{"formula": "LaYIn6", "sg": "P4/mmm", "xc": "r2SCAN with the coupling to phonons", "Sommerfeld coefficient γ in r2SCAN, with any correction for spin-orbit coupling [mJ/(mol K²)]": 14.87}
{"formula": "AgInGeS4", "sg": "I-4", "xc": "r2SCAN+rVV10", "density [g/cm³]": 4.16, "energy above competing phases [meV/atom]": 9, "cohesive energy [eV/atom]": 3.66}